## scheelite SrWO4 in I41/a, Mn substituting for W, 1 in 8
HLE16 results
calculated energy gap between occupied and unoccupied states: 0.171 eV

## 1T-HfS2 in P-3m1, Er substituting for Hf, 1 in 9
HISS results
calculated energy gap between occupied and unoccupied states: 0.000 eV